KAg<sub>3</sub>HfSe<sub>4</sub> in P-43m by HSE06 → net magnetic moment μ 0.00 μB/atom
Zr<sub>5</sub>Bi<sub>3</sub>O in P6<sub>3</sub>/mcm by PBEsol → net magnetic moment μ 0.00 μB/atom
YPtAs in P63mc by PBE → net magnetic moment μ 0.00 μB/atom
CaTiTeO6 in Pc by r2SCAN → net magnetic moment μ 0.00 μB/atom
MgCuP in Pnma by PBE → net magnetic moment μ 0.00 μB/atom
HgZn<sub>2</sub>FeS<sub>4</sub> in P-4m2 by r2SCAN → net magnetic moment μ 0.00 μB/atom
cadmium metaphosphate in I4<sub>1</sub>22 by PBE → net magnetic moment μ 0.00 μB/atom
NaMoOF<sub>2</sub> in C2/c by r2SCAN → net magnetic moment μ 0.00 μB/atom
Pd(BF<sub>4</sub>)F in P4/n by r2SCAN → net magnetic moment μ 0.00 μB/atom
LuBi2O4I in P4/mmm by r2SCAN → net magnetic moment μ 0.00 μB/atom
BaCuSn<sub>3</sub> in I4mm by PBE → net magnetic moment μ 0.00 μB/atom
nickel chromite in C2/m by r2SCAN → net magnetic moment μ 0.14 μB/atom [observed: NiCr2O4 (spinel, Fd-3m): saturation moment per atom 0.0471 μB (4 K)]
YRhTe in Pnma by PBE → net magnetic moment μ 0.00 μB/atom
CPNF<sub>2</sub> in Pmn2<sub>1</sub> by r²SCAN+D4 → net magnetic moment μ 0.00 μB/atom
praseodymium aluminate in R-3c by HSE06 (remark: 4f moments left out) → net magnetic moment μ 0.00 μB/atom
paraelectric antimony sulfoiodide by r²SCAN+rVV10 → net magnetic moment μ 0.00 μB/atom
CdNiF<sub>6</sub> in R-3 by r2SCAN → net magnetic moment μ 0.00 μB/atom
CdSbO<sub>2</sub>Cl in Cmcm by r2SCAN → net magnetic moment μ 0.00 μB/atom
Rb<sub>2</sub>GaTiCl<sub>6</sub> in C2/m by r²SCAN+U → net magnetic moment μ 0.10 μB/atom
boron nitride in P6<sub>3</sub>mc by r²SCAN+rVV10 → net magnetic moment μ 0.00 μB/atom
PdCl2 in C2/m by optB86b-vdW → net magnetic moment μ 0.00 μB/atom
K2PdH6 in Fm-3m by r2SCAN → net magnetic moment μ 0.00 μB/atom
Y<sub>2</sub>HfO<sub>4</sub>Cl<sub>2</sub> in I4/mmm by r²SCAN+D4 → net magnetic moment μ 0.00 μB/atom
lithium zinc arsenide in P4/nmm by r²SCAN+rVV10 → net magnetic moment μ 0.00 μB/atom
VMnB2 in C2/c by r2SCAN → net magnetic moment μ 0.49 μB/atom
Li<sub>3</sub>NiCu<sub>5</sub>Ge<sub>3</sub> in P4/nmm by r2SCAN → net magnetic moment μ 0.00 μB/atom
Ba3Nb5O10 in I4mm by r2SCAN → net magnetic moment μ 0.00 μB/atom
KCoCrF<sub>6</sub> in I-4m2 by r2SCAN → net magnetic moment μ 0.67 μB/atom
LiH<sub>6</sub>AsO<sub>6</sub> in R3 by r²SCAN+rVV10 → net magnetic moment μ 0.00 μB/atom
ZnAl<sub>2</sub>ZrN<sub>4</sub> in P6<sub>3</sub>mc by r2SCAN → net magnetic moment μ 0.00 μB/atom
Ba2EuNiTa2O9 in P-3m1 by r²SCAN+U (remark: the magnetic order is undecided) → net magnetic moment μ 0.00 μB/atom
MgS<sub>2</sub>O<sub>6</sub> in R-3 by r2SCAN → net magnetic moment μ 0.00 μB/atom